Computed values

formula & symmetry & functional & remark & surface formation energy [J m-2] \\
\hline
(10-11)-oriented Th2Rh12As7 surface & P-3 & r2SCAN & - & 1.39 \\
(001)-oriented WMoP2N2 surface & Pmc21 & r2SCAN & may be polar & 2.06 \\